r2SCAN meta-GGA predicts that monoclinic Cd4Mg2SSe4Te (C2/m) (-2.25% equibiaxial strain in (001)) has an energy relative to the unstrained cell of 9.102 meV/atom and a mean in-plane stress, positive in tension of -2.956 GPa.
r2SCAN+SOC gives tetragonal Au2Mg2Y (I4/mmm) a calculated band gap of 0.0 eV.
DFT (PBEsol) predicts that monoclinic MgPbSr2Te4 (P2/m) has a static dielectric constant of 20.
r2SCAN meta-GGA gives rhombohedral Al4As4B3P3 (R3m) a lowest optical phonon at the zone centre (negative if imaginary) of 50.95 cm⁻¹, a mean lattice thermal conductivity at 300 K of 27.19 W/(m K), a lattice thermal conductivity across the c axis at 300 K of 32.85 W/(m K), a lattice thermal conductivity along the c axis at 300 K of 15.86 W/(m K) and a mean lattice thermal conductivity at 300 K with a single isotope of each element of 27.39 W/(m K).